crystal	space group	system	functional	remark	result
SeTe2Zn3	I-4m2	-	LDA	-	Voigt–Reuss–Hill shear modulus 24.83 GPa; E_Hill 66.09 GPa; C11 105.5 GPa; C12 36.79 GPa; C13 54.71 GPa
Ba3SnO4	Pmm2	-	PBEsol	-	Voigt–Reuss–Hill shear modulus 30.82 GPa; E_Hill 80.54 GPa; Poisson's ratio (Voigt–Reuss–Hill average) 0.306; aggregate compressional wave velocity V_P 4.141 km/s; transverse acoustic velocity v_T in polycrystalline form 2.187 km/s
OSb2Ti6	C2/m	-	SevenNet-0 (machine-learned potential)	-	Voigt–Reuss–Hill shear modulus 33.00 GPa; E_Hill 91.26 GPa; Poisson's ratio (Voigt–Reuss–Hill average) 0.383; aggregate compressional wave velocity V_P 5.383 km/s; transverse acoustic velocity v_T in polycrystalline form 2.346 km/s; Debye temperature Θ_D from the average sound velocity 307.8 K
ZrPd3	Pm-3m	on the lattice of YPd3	rev-vdW-DF2	doubtful: differences from other cells or methods may come from unequal k-meshes, smearings or other settings	Voigt–Reuss–Hill shear modulus 64.38 GPa; E_Hill 165.2 GPa; C11 196.0 GPa; C12 92.12 GPa; C44 74.33 GPa
CaInPtSn	Cmc2_1	pressurized to 2 GPa	PET-MAD-S 1.6 (machine-learned potential)	-	Voigt–Reuss–Hill shear modulus 36.52 GPa; E_Hill 94.14 GPa; Poisson's ratio (Voigt–Reuss–Hill average) 0.289; aggregate compressional wave velocity V_P 3.740 km/s; transverse acoustic velocity v_T in polycrystalline form 2.038 km/s; Debye temperature Θ_D from the average sound velocity 241.1 K
ordered Na0.5Rb0.5LaO2	P-6m2	-	MACE-MPA-0 (machine-learned potential)	doubtful: the cell is unstable against strain in DFT	Voigt–Reuss–Hill shear modulus 15.97 GPa; E_Hill 44.12 GPa; C11 146.8 GPa; C12 64.48 GPa; C13 21.40 GPa; C33 85.58 GPa
ordered Mg0.2Hg0.8S0.2Te0.8	I-4m2	-	PBEsol	-	Voigt–Reuss–Hill shear modulus 12.96 GPa; E_Hill 35.33 GPa; C11 67.45 GPa; C12 26.08 GPa; C13 37.65 GPa; C33 51.30 GPa
S4TaV	P2/c	-	PBEsol	-	Voigt–Reuss–Hill shear modulus 61.21 GPa; E_Hill 149.7 GPa; Poisson's ratio (Voigt–Reuss–Hill average) 0.223; aggregate compressional wave velocity V_P 5.472 km/s; transverse acoustic velocity v_T in polycrystalline form 3.269 km/s; Debye temperature Θ_D from the average sound velocity 415.6 K
ordered Cs2Mg0.5Cd0.5Pb	C2/m	-	r²SCAN	-	Voigt–Reuss–Hill shear modulus 4.68 GPa; E_Hill 12.29 GPa; Poisson's ratio (Voigt–Reuss–Hill average) 0.312; aggregate compressional wave velocity V_P 1.921 km/s; transverse acoustic velocity v_T in polycrystalline form 1.004 km/s
Al4Ni3Pt	Im-3m	-	MACE-MPA-0 (machine-learned potential)	-	Voigt–Reuss–Hill shear modulus 45.90 GPa; E_Hill 126.6 GPa; C11 190.3 GPa; C12 167.5 GPa; C44 104.5 GPa; Poisson's ratio (Voigt–Reuss–Hill average) 0.380
HgS2TeZn2	Cm	-	PET-MAD-S 1.6 (machine-learned potential)	-	Voigt–Reuss–Hill shear modulus 22.74 GPa; E_Hill 60.26 GPa; Poisson's ratio (Voigt–Reuss–Hill average) 0.325; aggregate compressional wave velocity V_P 3.839 km/s; transverse acoustic velocity v_T in polycrystalline form 1.956 km/s; Debye temperature Θ_D from the average sound velocity 225.1 K
Al2BaMn2	I4/mmm	-	MACE-MPA-0 (machine-learned potential)	doubtful: it relaxed to a cell whose proportions differ from the given one's by over 8%	Voigt–Reuss–Hill shear modulus 31.36 GPa; E_Hill 79.74 GPa; Poisson's ratio (Voigt–Reuss–Hill average) 0.271; aggregate compressional wave velocity V_P 4.733 km/s; transverse acoustic velocity v_T in polycrystalline form 2.652 km/s; Debye temperature Θ_D from the average sound velocity 311.6 K
Al3Co4Ti	P4/mmm	-	PET-OMat-S (machine-learned potential)	-	Voigt–Reuss–Hill shear modulus 77.46 GPa; E_Hill 202.4 GPa; C11 253.9 GPa; C12 119.0 GPa; C13 153.8 GPa; C33 207.6 GPa
ordered IrGa0.2Al0.8	P4/mmm	keeping the Co5GaAl4 lattice	PET-OMat-S (machine-learned potential)	-	Voigt–Reuss–Hill shear modulus 193.3 GPa; E_Hill 511.2 GPa; C11 671.9 GPa; C12 382.8 GPa; C13 382.7 GPa; C33 676.3 GPa
AlPSe2Te2	P1	-	MACE-MPA-0 (machine-learned potential)	-	Voigt–Reuss–Hill shear modulus 9.68 GPa; E_Hill 24.72 GPa; Poisson's ratio (Voigt–Reuss–Hill average) 0.277; aggregate compressional wave velocity V_P 2.749 km/s; transverse acoustic velocity v_T in polycrystalline form 1.526 km/s; Debye temperature Θ_D from the average sound velocity 160.4 K
Ti2MoPd	P4/mmm	-	MACE-MPA-0 (machine-learned potential)	-	Voigt–Reuss–Hill shear modulus 52.92 GPa; E_Hill 142.5 GPa; C11 249.2 GPa; C12 110.5 GPa; C13 106.5 GPa; C33 243.8 GPa
ScSeS	P-1	-	LDA	-	Voigt–Reuss–Hill shear modulus 38.86 GPa; E_Hill 97.55 GPa; Poisson's ratio (Voigt–Reuss–Hill average) 0.255; aggregate compressional wave velocity V_P 5.200 km/s; transverse acoustic velocity v_T in polycrystalline form 2.981 km/s; Debye temperature Θ_D from the average sound velocity 364.8 K
CoPd3GeSi3	Pm	-	PET-OMat-S (machine-learned potential)	-	Voigt–Reuss–Hill shear modulus 56.92 GPa; E_Hill 151.1 GPa; Poisson's ratio (Voigt–Reuss–Hill average) 0.328; aggregate compressional wave velocity V_P 5.399 km/s; transverse acoustic velocity v_T in polycrystalline form 2.734 km/s; Debye temperature Θ_D from the average sound velocity 373.4 K
YTiZr6Cu4	I4mm	-	MACE-MPA-0 (machine-learned potential)	-	Voigt–Reuss–Hill shear modulus 31.09 GPa; E_Hill 84.00 GPa; C11 133.7 GPa; C12 69.08 GPa; C13 81.30 GPa; C33 114.6 GPa
AgCu8	I4/mmm	-	EAM (force field)	-	Voigt–Reuss–Hill shear modulus 31.76 GPa; E_Hill 87.36 GPa; C11 155.6 GPa; C12 67.50 GPa; C13 117.8 GPa; C33 183.3 GPa
ordered Zn0.2Cd0.8S0.6Se0.4	R3m	-	PET-OMAD-S (machine-learned potential)	-	Voigt–Reuss–Hill shear modulus 18.32 GPa; E_Hill 49.74 GPa; C11 87.12 GPa; C12 44.95 GPa; C13 40.84 GPa; C33 97.52 GPa
ilmenite-type ZnSnO3	R-3	-	MACE-MPA-0 (machine-learned potential)	-	Voigt–Reuss–Hill shear modulus 38.28 GPa; E_Hill 105.9 GPa; C11 265.6 GPa; C12 136.2 GPa; C13 89.16 GPa; C33 217.5 GPa
CoFe5Rh2	P4/mmm	-	MACE-MPA-0 (machine-learned potential)	-	Voigt–Reuss–Hill shear modulus 85.89 GPa; E_Hill 226.0 GPa; highest zone-center phonon frequency of the computed cell 277.3 cm^-1; relative energy vs. I4/mmm ordering -5.853 meV per atom; Poisson's ratio (Voigt–Reuss–Hill average) 0.316; aggregate compressional wave velocity V_P 6.001 km/s
Ba2CdZnO2S2	P3m1	-	rVV10	-	Voigt–Reuss–Hill shear modulus 22.52 GPa; E_Hill 59.71 GPa; C11 89.10 GPa; C12 48.38 GPa; C13 41.46 GPa
Ru6Si5Zr	Cmmm	-	PET-OMat-S (machine-learned potential)	-	Voigt–Reuss–Hill shear modulus 96.50 GPa; E_Hill 254.3 GPa; Poisson's ratio (Voigt–Reuss–Hill average) 0.318; aggregate compressional wave velocity V_P 6.465 km/s; transverse acoustic velocity v_T in polycrystalline form 3.342 km/s; Debye temperature Θ_D from the average sound velocity 468.7 K
Br	P2_1/c	-	SevenNet-l3i5+D3(BJ) (machine-learned potential)	doubtful: it relaxed to a cell whose proportions differ from the given one's by over 8%	Voigt–Reuss–Hill shear modulus 6.30 GPa; E_Hill 16.66 GPa; Poisson's ratio (Voigt–Reuss–Hill average) 0.322
Al3HfPd4	R-3m	-	PET-OMAD-S (machine-learned potential)	-	Voigt–Reuss–Hill shear modulus 44.63 GPa; E_Hill 122.2 GPa; C11 231.4 GPa; C12 116.1 GPa; C13 127.5 GPa; C33 198.8 GPa
InScSe3	R3m	-	r2SCAN+D3(BJ)	-	Voigt–Reuss–Hill shear modulus 19.85 GPa; E_Hill 50.45 GPa; C11 86.76 GPa; C12 29.54 GPa; C13 16.25 GPa
BaPb3S4	Cmmm	-	r²SCAN	-	Voigt–Reuss–Hill shear modulus 28.25 GPa; E_Hill 72.20 GPa; Poisson's ratio (Voigt–Reuss–Hill average) 0.278; aggregate compressional wave velocity V_P 3.751 km/s; transverse acoustic velocity v_T in polycrystalline form 2.081 km/s
Cu5In2	Cccm	-	PET-OMat-S (machine-learned potential)	-	Voigt–Reuss–Hill shear modulus 27.81 GPa; E_Hill 75.97 GPa; Poisson's ratio (Voigt–Reuss–Hill average) 0.366; aggregate compressional wave velocity V_P 3.883 km/s; transverse acoustic velocity v_T in polycrystalline form 1.788 km/s; Debye temperature Θ_D from the average sound velocity 243.6 K
N2PbSiTi4	P2/m	-	PET-OMAD-S (machine-learned potential)	-	Voigt–Reuss–Hill shear modulus 59.57 GPa; E_Hill 157.5 GPa; Poisson's ratio (Voigt–Reuss–Hill average) 0.322; aggregate compressional wave velocity V_P 5.708 km/s; transverse acoustic velocity v_T in polycrystalline form 2.923 km/s; Debye temperature Θ_D from the average sound velocity 409.0 K
Ge2SiSn3	P3m1	-	MACE-MPA-0 (machine-learned potential)	-	Voigt–Reuss–Hill shear modulus 16.00 GPa; E_Hill 43.40 GPa; C11 70.54 GPa; C12 38.16 GPa; C13 36.97 GPa; C33 90.47 GPa